{"formula": "InGa2N3", "sg": "P3m1", "case": "+1.2% biaxial strain in the (0001) plane", "xc": "GLLB-SC", "computed VBM–CBM gap [eV]": 1.18}
{"formula": "ilmenite ZnSnO₃", "case": "biaxially strained by -1.5% in the (0001) plane", "xc": "DFT-r2SCAN", "remark": "without LO-TO splitting", "top zone-centre optical mode [cm-1]": 650}
{"formula": "chalcopyrite CuBSe₂", "sg": "I-42d", "case": "under uniaxial strain of -1.5% in the [110] direction", "xc": "DFT-r2SCAN", "lowest zone-centre optic mode frequency (negative when imaginary) [cm-1]": 78.64, "relative permittivity εr (electronic contribution, averaged over directions)": 8.880, "mean long-wavelength refractive index": 2.980}
{"formula": "Tl₂SiCl₆", "sg": "Fm-3m", "xc": "N12", "lowest zone-centre optic mode frequency (negative when imaginary) [cm-1]": -87.20, "relative permittivity εr (electronic contribution, averaged over directions)": 3.490, "mean long-wavelength refractive index": 1.868, "signed birefringence (nε − nω)": 0.000}